Calculated properties

Fr2(O2)F6 (space group No. 1) by r2SCAN -> mean Bader basin volume (Fr) 40.6 Å³, mean Bader basin volume (O) 10.4 Å³, mean Bader basin volume (F) 16.3 Å³
NiInTe2 (space group No. 122) by r2SCAN+rVV10 -> mean Bader basin volume (Ni) 16.5 Å³, mean Bader basin volume (In) 25.3 Å³, mean Bader basin volume (Te) 36.3 Å³
MnTaNbO6 (space group No. 18) by r2SCAN+U -> mean Bader basin volume (Mn) 9.7 Å³, mean Bader basin volume (Ta) 9.3 Å³, mean Bader basin volume (Nb) 9.3 Å³, mean Bader basin volume (O) 13.0 Å³
RbPbScCl6 (space group No. 163) by r2SCAN+rVV10 -> mean Bader basin volume (Rb) 28.8 Å³, mean Bader basin volume (Pb) 24.6 Å³, mean Bader basin volume (Sc) 9.7 Å³, mean Bader basin volume (Cl) 35.3 Å³